Simulation summary

Within r2SCAN+rVV10, P63/mmc Cr2AlC(0001) on P63/mmc BaAgP(10-10) (remark: this method failed a lab check: work of separation) is found to have a work of interfacial separation of 2.31 J/m².